First-principles data

We ran r²SCAN on a (001)-oriented surface of Hg5TeSe4 (I-4m2, No. 119) and found that its surface energy per unit area is 0.15 J/m². We ran r²SCAN on Bi2(SO4)3 (C2/c) and found that its magnetic moment per atom is 0.00 Bohr magnetons per atom.